First-principles data

DFT-PBEsol predicts that the band of the C-C stretch of CH2 bonded to C and Si (mixed with the C-C stretch of CH3 bonded to C; one mode per cell) at the reacting site after the step O-H* + Si(nPr)(OMe)3 → O-Si(nPr)(OMe)2* + MeOH on α-cristobalite SiO2(101) surface with 4.9 single silanol groups per nm² (lateral cell size 1.6 nm²) (remark: such values missed their lab check in r2SCAN+rVV10; the product may have lower forms) has a harmonic vibrational frequency of 881 cm^-1.